Formula & Space group & System & Theory & Remark & Result \\
\hline
hydrogen impurity at the CSL Σ3 (111)[1$\bar{1}$0] symmetric tilt boundary in face-centred cubic rhodium & - & Γ = 1/0.75 atoms/nm² & RPBE & only its sign in r2SCAN was checked against measurements & Rice-Wang ΔW$_{sep}$ per solute, most favorable free-surface site on either side of the fracture (< 0 embrittling) -0.77 eV \\
Ru at the Ir(111)/α-quartz SiO$_2$(0001) coincidence interface with O-terminated SiO$_2$ & - & one solute atom per 0.83 nm², with SiO$_2$ strained -0.4% and -0.4% to fit a 13:4 surface-cell match at 13.9° rotation & RPBE & not checked against measurements; an idealized interface, with no sites tried inside the SiO2; the partner has distorted & solute binding energy at the most stable site relative to a substitutional site in bulk Ir, negative if bound -0.35 eV \\
H-covered Al0.25Ga0.75N(0001) & - & reaction H* + H* → H2(g) (recombinative desorption) at two neighbouring top atoms (Ga-H and Ga-H), H on three top atoms in four, 1.04 nm² cell & transition-state theory on ωB97M-V//r²SCAN+rVV10 & r2SCAN+rVV10 missed its lab check on barriers; one random arrangement of the alloy & base-10 logarithm of the barrier-crossing rate constant in s⁻¹ at 700 °C -0.2; base-10 logarithm of the barrier-crossing rate constant in s⁻¹ at 900 °C 2.3; base-10 logarithm of the barrier-crossing rate constant in s⁻¹ at 1100 °C 4.1 \\
Si$_{0.5}$Ge$_{0.5}$(100)-(2×1), with one H on each dimer atom, after replacing 4.9 H per nm² by F & - & reaction H(surface) + HF(g) → F(surface) + H2(g), surface unit cell of 1.23 nm² & RPA@PBEsol//r²SCAN+rVV10 & r2SCAN+rVV10 missed its lab check on metals; a rebuilt layer, which a real surface needn't reach; one random arrangement of the alloy & average reaction energy from zero to this coverage -0.79 eV \\
indium zinc oxide (amorphous, 1 In per 3 Zn) & - & Zn atom (bonded to 4 O at 1.94 to 2.08 Å) (the lower in coupling of 2 such), sample 4, generated by quenching, no defect introduced & r²SCAN with semicore states & such values missed their lab check; a learned potential made the glass & C_Q (e²qQ/h) of ⁶⁷Zn 19.8 MHz \\
TS for inward diffusion of H at Si-terminated NiSi$_2$(111) & - & weakest-bound H_ads of 5 per cell (9.8 atoms nm⁻²), between its minimum-energy sites on the surface and in the first 2.58 Å below, coadsorbates staying on the surface & rev-vdW-DF2 & - & lower transverse-mode frequency of hydrogen in the rigid-lattice approximation 646 1/cm; upper transverse-mode frequency of hydrogen in the rigid-lattice approximation 1785 1/cm \\
rearranged form of amorphous Si3N4 with NH2 and NH, after adsorbing 5.2 HCl per nm² & - & removal of one surface atom as NH3(g), 1.16 nm² cell & RPBE//r²SCAN+rVV10 & not checked against measurements; a rebuilt layer, which a real surface needn't reach; an upper bound; one patch of a glass that a learned potential made & E$_{removal}$ (easiest site found, any ligands from the surface) 0.88 eV \\
splitting of surface-bound ZnCl into adsorbed zinc and chlorine atoms on Mo(110) & - & - & rev-vdW-DF2 & this method puts whole depositions too far uphill & ΔE$_{rxn}$ (species adsorbed separately) -0.64 eV \\
non-crystalline InGaZnO$_4$ & - & In atom (bonded to 6 O; 3.62 Å from the defect) at an O vacancy holding one H (charge +1; as H on metal; the missing O was bonded to 2 Ga and 1 Zn; nearest metals Ga at 1.8 Å, Zn at 2.0 Å, Ga at 2.8 Å, Zn at 3.2 Å and In at 3.3 Å) & HSE06 on r²SCAN geometries & such values missed their lab check, which had only other elements; a learned potential made the glass & nuclear quadrupole interaction constant C_Q(¹¹⁵In) -251 MHz \\
diamond-cubic Ge & Fd$\bar{3}$m & phosphorus-phosphorus pair (P$_{\mathrm{Ge}}$–P$_{\mathrm{Ge}}$), lowest-energy structure taken separately for each charge & HSE06 & - & algebraically smallest eigenvalue of P$_{ij}$, the elastic dipole tensor, in the 0 charge state (positive if the crystal expands) -7.3 eV; middle principal value of the elastic dipole tensor P$_{ij}$ at q = 0 (positive = expands the crystal) -7.3 eV; largest eigenvalue of the defect force-dipole tensor at charge 0 (positive when the defect expands the lattice) 12.2 eV \\
elementary step CF$_3$CHO* + * → CF$_3$CO* + H* on Ru(0001) & - & - & harmonic transition-state theory on RPBE//rev-vdW-DF2 & - & 200 °C forward rate constant, log10(k/s⁻¹) 12.5; 300 °C forward rate constant, log10(k/s⁻¹) 12.7; 400 °C forward rate constant, log10(k/s⁻¹) 12.8; 300 °C reverse rate constant per site at unit coverages, log10(k/s⁻¹) 8.0; log10 of the probability of reaction per surface impingement from the gas at 300 °C -2.2 \\
c-BAs & - & aluminum dopant on a boron site (Al$_{\mathrm{B}}$), neutral charge state & r²SCAN + T-matrix and Boltzmann transport & this method missed its lab check & defect concentration at which κ$_{latt}$(300 K) is 10% below its defect-free value 5.9e+17 cm⁻³; defect concentration at which κ$_{latt}$(300 K) is 50% below its defect-free value 7e+18 cm⁻³ \\